a regular As-As bond with added H near the interface of Al2O3 on As-terminated In0.5Ga0.5As(001), 1.2 Å into the In0.5Ga0.5As from interface 1, the upper As-terminated (001) face of In0.5Ga0.5As against Al2O3 by r²SCAN (remark: one site in one model; this method missed its lab check) -> As-H bond length (charge state +1) 1.511 Å, harmonic As-H stretch wavenumber (charge state +1) 2156 cm-1, anharmonic As-H stretch wavenumber (charge state +1) 2061 cm-1, harmonic As-D stretch wavenumber (charge state +1) 1535 cm-1, anharmonic As-D stretch wavenumber (charge state +1) 1487 cm-1